* clean molybdenum (110) surface, reaction 2 SiC4H11O3* → Si2C4H13O6* + C4H9* at a full inhibitor layer of butyltrihydroxysilane (bound by Si(nBu)(OH)3 → SiC4H11O3* + ½ H2; 5.2 per nm²), surface cell area 1.54 nm²: transition-state theory on optB88-vdW//r²SCAN+rVV10 (remark: r2SCAN+rVV10 missed its lab check on layers' densities and losses; from a constrained structure, not a true saddle; the products may lie far above their lowest places; with estimated vibrations) base-10 logarithm of the reverse rate coefficient in s⁻¹ at 250 °C 10.9
* bare W(110), reaction Mo(PhEt)2 → C16H19Mo* + H* (by C-H scission; Mo(PhEt)2 = bis(ethylbenzene)molybdenum) at a full inhibitor layer of aniline (bound by aniline → C6H6N* + ½ H2; 2.7 per nm²), less one molecule per cell,, 1.48 nm² cell, gas at 10 Pa: transition-state theory on r²SCAN+rVV10 (remark: not checked against measurements; with estimated vibrations) base-10 logarithm of the reverse rate coefficient in s⁻¹ at 250 °C 3.6
* bare Cu(111), reaction Ru(tmm)(CO)3 → Ru(tmm)(CO)2* + CO* (Ru(tmm)(CO)3 = tricarbonyl(trimethylenemethane)ruthenium) at a full inhibitor layer of acetylacetone (enol) (bound by Hacac → C5H7O2* + ½ H2; 2.7 per nm²), less one molecule per cell,, 1.48 nm² cell, gas at 10 Pa: transition-state theory on rev-vdW-DF2//r²SCAN+rVV10 (remark: not checked against measurements; an unconfirmed saddle; the inhibitors move aside, over an unknown barrier; with estimated vibrations) base-10 logarithm of the reverse rate coefficient in s⁻¹ at 250 °C 3.2, base-10 logarithm of the per-site forward rate in s⁻¹ at 250 °C, assuming no reverse reaction -1.6
* (0001)-oriented wurtzite ZnO with a hydroxyl-terminated surface carrying 5.6 bridged OH groups/nm², reaction MoO2Cl2 → MoO2Cl* + Cl* at a full inhibitor layer of (dimethylamino)trimethylsilane (bound by SiMe3(NMe2) + H* → SiC3H9* + C2H7N; 2.8 per nm²), at a gas pressure of 10 Pa, in a 1.44 nm² simulation cell: transition-state theory on r²SCAN+rVV10 (remark: not checked against measurements; a product has no bond to the surface, and might desorb; a surface atom is drawn up, over an unknown barrier; from a constrained structure, not a true saddle; the polar slab has an unscreened field; the top may be a constrained point on the way into the layer; with estimated vibrations) base-10 logarithm of the reverse rate coefficient in s⁻¹ at 400 °C 5.5
* OH-terminated amorphous HfO₂ (6.7 OH nm⁻²), reaction MoCl5 → MoCl4* + Cl* at a full inhibitor layer of trimethoxy(propyl)silane (bound by Si(nPr)(OMe)3 + H* → SiC5H13O2* + CH4O; 2.5 per nm²), at a gas pressure of 10 Pa, in a 1.19 nm² simulation cell: transition-state theory on HSE06-D3(BJ)//r²SCAN+rVV10 (remark: not checked against measurements; a product has no bond to the surface, and might desorb; a surface atom is drawn up, over an unknown barrier; from a constrained structure, not a true saddle; one patch of a glass that a learned potential made; with estimated vibrations) base-10 logarithm of the reverse rate coefficient in s⁻¹ at 400 °C -11.3
* clean (100)-oriented TiN surface, reaction C6H18NSi2* → CH3* + C5H15NSi2* at a full inhibitor layer of hexamethyldisilazane (bound by SiMe3(NHSiMe3) → Si2C6H18N* + ½ H2; 1.7 per nm²), surface cell area 1.78 nm²: transition-state theory on rev-vdW-DF2//r²SCAN+rVV10 (remark: r2SCAN+rVV10 missed its lab check on layers' densities and losses; an unconfirmed saddle; the products may lie far above their lowest places; the saddle may be that of another motion; with estimated vibrations) base-10 logarithm of the reverse rate coefficient in s⁻¹ at 250 °C 6.7
* amorphous Si3N4 with 4.3 NH2 and 4.3 NH per nm², carrying the product of Ru(PhEt)(Et-chd) → Ru(PhEt)* + Et-chd, reaction Ru(PhEt)* + H2 → Ru(PhEt)(H2) (which leaves the surface, with the co-reactant's H-H bond parted), at a gas pressure of 10 Pa, in a 1.16 nm² simulation cell: transition-state theory on ωB97M-V//r²SCAN+rVV10 (remark: not checked against measurements; a higher saddle may lie on the way; a lower path may exist; a spin crossing wasn't calculated; an upper limit; its edge-sharing tetrahedra may be unusually reactive; its electronic state is in doubt; one patch of a glass that a learned potential made; the precursor's own reaction is doubtful; the reference surface relaxed to a lower form; the slab has a lower form; the surface rearranged as it relaxed) base-10 logarithm of the reverse rate coefficient in s⁻¹ at 250 °C 6.8, log10 of the fraction of impinging molecules that react at 250 °C -6.8
* bare Ru(0001), reaction C8H17S* → C8H17* + S* at a full inhibitor layer of 1-octanethiol (bound by OctSH → C8H17S* + ½ H2; 5.7 per nm²), 1.57 nm² cell: transition-state theory on r²SCAN+rVV10 (remark: this method missed its lab check on layers' densities and losses; the products may lie far above their lowest places; with estimated vibrations) base-10 logarithm of the reverse rate coefficient in s⁻¹ at 250 °C 10.2